Calculated properties

* tetragonal Zr₃Fe₂Au in P4/mmm: DFT (PBEsol) N(E) within ~0.2 eV of EF 0.754 states/eV per atom, Hill-averaged shear modulus GH 44.60 GPa, modulus of elasticity (Hill average) 122.3 GPa, elastic stiffness coefficient c11 229.3 GPa, elastic stiffness coefficient c12 98.24 GPa, elastic stiffness coefficient c13 137.8 GPa
* monoclinic KH₃Cu₂Se₂O₁₀ in C2/m, neutral vacancy on the hydrogen sublattice (V_H) (2-fold site), 36-atom host supercell: DFT (PBEsol) (remark: doubtful) net magnetic moment of the simulation cell (spin only) 3 μB
* monoclinic MgCd₃S₂Te₂ in Cm: DFT (PBEsol) (remark: doubtful) average high-frequency dielectric constant 7.088, mean long-wavelength refractive index 2.662
* La3YBi3Sb in Amm2: HSE06 hybrid DFT calculated energy gap 0.00 eV
* orthorhombic aluminum oxychloride in Pca2₁, 2D slab, 2-layer: r²SCAN+D3(BJ) E_vac − E_CBM 3.48 eV
* orthorhombic TlHgAsS₃ in Cmce: HSE06 hybrid DFT (remark: doubtful: it includes the strain energy of another functional's geometry) formation energy -0.27 eV per atom
* delta-Pd₂Al₃: rev-vdW-DF2 N(E) within ~0.4 eV of EF 0.238 states/eV per atom
* ilmenite nickel titanate, substitutional zirconium impurity at the nickel site (Zr_Ni), 1 of 8 replaced: DFT (PBEsol) (remark: not the ground state) net magnetic moment of the simulation cell (spin only) 12 μB, maximum local spin moment 1.407 μB
* tetragonal Mo₆PtAl in P4̄m2, neutral vacancy on the platinum sublattice (V_Pt), 32 atoms per supercell, pure elements as reference: OFR2 (remark: doubtful: it includes the strain energy of another functional's geometry) formation energy 3.54 eV
* triclinic Pb₆STe₅ in P1̄, neutral copper interstitial (Cuᵢ), 24 atoms per supercell, pure elements as reference: r2SCAN meta-GGA formation energy 1.33 eV
* tetragonal FeTi₂Si₂ in P4/mbm: DFT (PBEsol) (remark: without LO-TO splitting) ω_max(Γ) 478 cm-1
* rhombohedral SrPbSSe in R3m: DFT (PBEsol) cell volume per atom 27.7 Å³/atom
* tetragonal Pt₂PdNi₆ (100) surface in P4₂/mnm, slab thickness = 7.7 Å: optPBE-vdW N(E) within ~0.2 eV of EF 1.580 states/eV per atom, spin polarisation of the electronic states near the Fermi level -67.87 %, maximum local spin moment 0.819 μB
* monoclinic ordered Zr₀.₅Ti₀.₅Se₂ in P2/m, substitutional nitrogen impurity at the selenium site (N_Se) (next to 2 Ti and 1 Zr), 1 of 16 replaced: r2SCAN meta-GGA N(E) within ~0.4 eV of EF 0.208 states/eV per atom
* hexagonal ZnMoN₂ (112̄0) surface in P6₃/mmc, slab thickness = 7.2 Å: r2SCAN meta-GGA VBM depth below vacuum 3.97 eV
* triclinic copper tungstate (110) surface, slab thickness = 6.9 Å: r2SCAN meta-GGA (remark: not the ground state) E_vac − E_CBM 6.06 eV